Simulation summary

cubic HgPb3(2 2 1) in Pm-3m by r2SCAN meta-GGA (remark: perhaps lowered by a distortion) -> surface energy γ 0.35 J m⁻²
rhombohedral C4In3Ta6(0001) in R-3m by r2SCAN meta-GGA -> surface energy γ 0.68 J m⁻²